Q: What does optB86b-vdW on r²SCAN geometries give for copper incorporated on the molybdenum sublattice in trimolybdenum silicide (Mo₃Si) (space group Pm-3n) (rich limits from the elemental reference phases or the onset of spontaneous vacancy formation, neglecting secondary compound phases) (remark: not checked against measurements)?
A: The solution energy (Mo-rich, Cu from bulk Cu) is 1.89 eV and the solution energy (Si-rich, Cu from bulk Cu) is 1.49 eV.

Q: What does r²SCAN+rVV10 give for InMe3 adsorbed on bare Ge(111), with adatoms and rest atoms (2×2) (not dissociated, surface concentration 0.60E14 cm-2) (remark: at best metastable, as a reacted form is lower in r2SCAN+rVV10)?
A: The shortest bond from adsorbate In to surface Ge is 2.81 Å and the largest change in In-C bond length on adsorption is 0.029 Å.

Q: What does ωB97X-D3(BJ) give for the prereaction complex for the ligand exchange HfH₃Cl(g) + BH₃(g) → HfH₄(g) + BH₂Cl(g) (singlet state)?
A: The entropy at 298 K and 1 bar relative to the separated reactants is -142.4 J/(mol K), the Hf-B distance (additional bond between the two reactants) is 2.28 Å, the Hf-B Mayer bond order (additional bond between the two reactants) is 0.53, the Hf-H distance (additional bond between the two reactants) is 2.10 Å, the Hf-H Mayer bond order (additional bond between the two reactants) is 0.29 and the H-B distance (additional bond between the two reactants) is 1.26 Å.

Task: estimate the PW6B95-D3(BJ)//ωB97X-D3(BJ) result for the gas-phase ligand-exchange reaction SnCl₂ + In(CH₃)₃ → Sn(CH₃)Cl + In(CH₃)₂Cl (remark: not checked against measurements).
Answer: reaction enthalpy at 298 K -4.3 kJ/mol